Computed values

With r2SCAN+rVV10, we obtain for the perovskite polymorph of BaTiO3 ((110) epilayer with 0% biaxial strain, sp. gr. R3m) (remark: not checked against measurements) a ⟨Ba–X⟩ bond length of 2.831 Å, a min. Ba bond length of 2.770 Å, an ECN of Ba of 11.9, a largest deviation of Ba from its ideal lattice site of 0.10 Å, a ⟨Ti–X⟩ bond length of 1.952 Å and a min. Ti bond length of 1.878 Å.
Calculations on perovskite BaSnO3 ((110) film at +2% biaxial strain, space group Cmmm) with r2SCAN+rVV10 (remark: not checked against measurements) yield a ⟨Ba–X⟩ bond length of 2.940 Å, a min. Ba bond length of 2.880 Å, an ECN of Ba of 12.0, a largest deviation of Ba from its ideal lattice site of 0.00 Å, a ⟨Sn–X⟩ bond length of 2.079 Å and a min. Sn bond length of 2.069 Å.